Calculated properties

Q: What does r²SCAN give for ScMoRh6 in P4/mmm, #123 (remark: metallic, and in good metals electrons carry most of the heat)?
A: The bulk over shear modulus is 1.71, the longitudinal sound speed is 6.31 km/s, the transverse sound speed is 3.62 km/s, the mean sound speed is 4.02 km/s, the Debye temperature is 492 K and the minimum lattice thermal conductivity is 1.3 W/(m K).

Q: What does r²SCAN+rVV10 give for Rb2LiSrCl5 in Cmc21, #36?
A: The electron mass (along a) is 0.41 m_e, the electron mass (along c) is 0.51 m_e and the electron mass (along b) is 0.60 m_e.

Task: estimate the r²SCAN result for Ca2Zn3Ge in Pmc21, #26.
Answer: interband ε2 (3 eV) 12 and interband ε2 (5 eV) 5.2

Q: What does r²SCAN give for AgHfGe2O7 in C2?
A: The net moment is 0.00 μB/atom.

Q: What does r²SCAN give for HfV4Mo in F-43m, #216?
A: The states at the Fermi level per eV per atom of its element (Hf 5d) is 1.08, the states at the Fermi level per eV per atom of its element (V 3d) is 1.55 and the states at the Fermi level per eV per atom of its element (Mo 4d) is 0.88.

Q: What does r²SCAN give for Sr2In2Sn in C2/m, #12?
A: The volume is 33.6 Å³/atom.

Task: estimate the r²SCAN result for BiAlO3 in P21/c, #14.
Answer: bulk modulus 52 GPa

Q: What does r²SCAN give for Cu6Zn8Ge in R-3?
A: The states at the Fermi level is 0.26 per eV per atom.

Q: What does r²SCAN+rVV10 give for C7H6ClNS in P-1, #2?
A: The electrons per atom (filled shells, C 2p) is 2.7, the band centre from the valence band top (filled shells, C 2p) is -5.19 eV, the electrons per atom (filled shells, H 1s) is 0.6, the band centre from the valence band top (filled shells, H 1s) is -6.60 eV, the electrons per atom (filled shells, N 2p) is 3.9 and the band centre from the valence band top (filled shells, N 2p) is -6.21 eV.

Q: What does r²SCAN give for Mg4Pt7Ge6 in Im-3m?
A: The energy of formation is -0.67 eV/atom.

Q: What does r²SCAN give for BaCu3InS4 in Ama2, #40?
A: The gap slope with pressure is 42.4 meV/GPa, the theoretical gap slope with log volume is -2.48 eV, the theoretical least direct gap slope with log volume is -1.74 eV and the hydrostatic bulk modulus is 58.6 GPa.

Task: estimate the r²SCAN+rVV10 result for Rb4La3ScSe8 in R-3m.
Answer: nearest neighbours (Sc–Se) 2.81 Å, nearest neighbours (La–Se) 2.99 Å and nearest neighbours (Rb–Se) 3.40 Å